Calculated properties

Sc6Sb2PS3 (space group C2/m); PET-OMAD-S (machine-learned potential) (remark: without LO-TO splitting); top zone-centre optical mode: 322 cm⁻¹